DFT results

rev-vdW-DF2 predicts that a single Mg-for-Ni substitution 5.0 Å under the mixed Ni–Si termination of NiSi(010) (c > a > b cell setting) has a perpendicular height of magnesium measured from the outermost atoms of the clean surface of -4.89 Å, an off-site displacement of Mg of 0.18 Å, a r(Mg–nearest Si) of 2.47 Å, a r(Mg–nearest Ni) of 2.60 Å, a net charge on magnesium (Bader partitioning) of 1.49 e and a largest host-lattice atomic displacement u_max of 0.29 Å.